DFT results

Q: What does r²SCAN give for Bi2IO4Yb (P4/mmm, tetragonal) (at a temperature of 600 K)?
A: The phononic part of the thermal conductivity for heat flow along the crystallographic a axis is 3.9 W m⁻¹ K⁻¹, the lattice thermal conductivity κl in the b direction is 3.9 W m⁻¹ K⁻¹ and the lattice part of the thermal conductivity along c is 0.82 W m⁻¹ K⁻¹.

Q: What does r2SCAN with spin–orbit coupling give for Ag2In2Se3Te (C2, monoclinic) (remark: The undoped crystal's own electrons and holes change the coefficient by 10 μV/K or more up to 10¹⁸ per cm³ at 600 K and up to 10¹⁹ at 900 K, and the second set's often at heavier doping and lower temperature too. Those values, of which some even have their sign reversed, hang on the gap, and on giving electrons and holes the same relaxation time. r2SCAN usually makes a gap too narrow. HSE06 gives these bands a gap of 0.85 eV)?
A: The S (undoped, highest-σ direction, 300 K) is -415 μV K⁻¹, the S (undoped, highest-σ direction, 600 K) is -249 μV K⁻¹, the S (undoped, highest-σ direction, 900 K) is -174 μV K⁻¹, the intrinsic Seebeck coefficient along the second most conductive axis at 300 K is -532 μV K⁻¹, the intrinsic Seebeck coefficient along the second most conductive axis at 600 K is -269 μV K⁻¹ and the intrinsic Seebeck coefficient along the second most conductive axis at 900 K is -187 μV K⁻¹.

Task: estimate the r²SCAN result for cubic OSZr.
Answer: 1D u_rms(Zr) at 0 K 0.034 Å, 1D u_rms(O) at 0 K 0.054 Å and 1D u_rms(S) at 0 K 0.047 Å

Task: estimate the HSE06 with spin–orbit coupling result for p-type carriers in Cu3S3Y (P-31m, trigonal).
Answer: (PF/τ)_max (300 K, abs(S) ≥ 100 μV/K) 7.4 ×10¹⁰ W/(m K² s)

Q: What does r2SCAN with spin–orbit coupling give for free carriers (electrons) in As3Cd4K (R-3m, rhombohedral) (remark: The undoped crystal's own electrons and holes change the coefficient by 10 μV/K or more up to 10¹⁹ per cm³ at 300 K, up to 10¹⁹ at 600 K and up to 10¹⁹ at 900 K, and the second set's often at heavier doping and lower temperature too. Those values hang on the gap, and on giving electrons and holes the same relaxation time. r2SCAN usually makes a gap too narrow)?
A: The Seebeck coefficient at 600 K and a carrier concentration of 1e+18 cm⁻³ is -86 μV K⁻¹, the Seebeck coefficient at 600 K and a carrier concentration of 1e+19 cm⁻³ is -99 μV K⁻¹ and the Seebeck coefficient at 600 K and a carrier concentration of 1e+20 cm⁻³ is -46 μV K⁻¹.

Task: estimate the r2SCAN with spin–orbit coupling result for free carriers (electrons) in CuMgSe3Y (P21/m, monoclinic) (remark: The undoped crystal's own electrons and holes change the coefficient by 10 μV/K or more up to 10¹⁸ per cm³ at 900 K, and the second set's often at heavier doping and lower temperature too. Those values hang on the gap, and on giving electrons and holes the same relaxation time. r2SCAN usually makes a gap too narrow. HSE06 gives these bands a gap of 1.54 eV).
Answer: Seebeck coefficient at 300 K and a carrier concentration of 1e+18 cm⁻³ -408 μV K⁻¹, Seebeck coefficient at 300 K and a carrier concentration of 1e+19 cm⁻³ -217 μV K⁻¹ and Seebeck coefficient at 300 K and a carrier concentration of 1e+20 cm⁻³ -71 μV K⁻¹

Task: estimate the r²SCAN result for La2O5Sr2 (Cmce, orthorhombic).
Answer: 1D u_rms(Sr) at 0 K 0.041 Å, 1D u_rms(La) at 0 K 0.033 Å and 1D u_rms(O) at 0 K 0.064 Å

Task: estimate the r2SCAN+U result for Co3O4 (Fd-3m).
Answer: mean vibrational wavenumber of the Co sublattice 312 cm⁻¹ and mean vibrational wavenumber of the O sublattice 535 cm⁻¹

Task: estimate the r2SCAN with spin–orbit coupling result for free carriers (electrons) in AlInMgS4 (I-4, tetragonal).
Answer: Seebeck coefficient at 300 K and a carrier concentration of 1e+18 cm⁻³ -349 μV K⁻¹, Seebeck coefficient at 300 K and a carrier concentration of 1e+19 cm⁻³ -165 μV K⁻¹ and Seebeck coefficient at 300 K and a carrier concentration of 1e+20 cm⁻³ -47 μV K⁻¹

Task: estimate the r²SCAN result for CaO3Pt (Cmcm, orthorhombic) (at a temperature of 600 K).
Answer: phonon frequency below which 50% of the heat is carried for a grain size of 100 nm 130 cm⁻¹ and phonon frequency below which 90% of the heat is carried for a grain size of 100 nm 374 cm⁻¹

Q: What does r²SCAN give for BaCuS3Y (Cmcm, orthorhombic)?
A: The Fröhlich-model mass m* of valence-band holes is 0.92 m0 and the Fröhlich-model mass m* of conduction electrons is 0.63 m0.

Q: What does r²SCAN give for half-Heusler NiSnZr?
A: The high-frequency relative permittivity is 19.3, the vibrational part of the static dielectric constant is 5.41, the index of refraction (n) is 4.39, the birefringence δ is 0.000, the normal-incidence reflectivity from ε∞ is 0.396 and the electronic contribution to the polarizability is 11.7 Å³ per formula unit.

Q: What does r2SCAN+rVV10 give for Ca4P2Te (I-42d, tetragonal) (at a temperature of 600 K)?
A: The Λ_median of heat-carrying phonons is 8.2 nm, the median vg of heat-carrying phonons is 2.6 km/s and the τ_median of heat-conducting phonons is 2.4 ps.

Q: What does r²SCAN give for olivine-type LuNaO4Si (at a temperature of 600 K)?
A: The phonon frequency below which 50% of the heat is carried for a grain size of 100 nm is 72 cm⁻¹ and the phonon frequency below which 90% of the heat is carried for a grain size of 100 nm is 234 cm⁻¹.

Q: What does r²SCAN give for B2O4Zn (C2/c, monoclinic) (at a temperature of 300 K)?
A: The cutoff frequency for 50% of the phonon heat transport is 112 cm⁻¹ and the cutoff frequency for 90% of the phonon heat transport is 514 cm⁻¹.

Q: What does r2SCAN+rVV10 give for Ba2GeS2Se2 (P21/m, monoclinic) (at a temperature of 300 K)?
A: The lattice contribution to the thermal conductivity is 1.3 W m⁻¹ K⁻¹, the isotopically pure lattice thermal conductivity is 1.3 W m⁻¹ K⁻¹, the lattice thermal conductivity at a grain size of 100 nm is 0.99 W m⁻¹ K⁻¹, the phonon thermal diffusivity Dph is 0.95 mm²/s, the isochoric heat capacity Cv is 1.34 MJ/(m³ K) and the heat-capacity-weighted anharmonic linewidth-to-frequency ratio in percent is 2.5.